DFT results

Zr₂Cu₂Al (Cmmm) by r2SCAN => formation energy from the elements -0.32 eV atom⁻¹
Al (P6₃/mmc) by r2SCAN => formation energy from the elements 0.20 eV atom⁻¹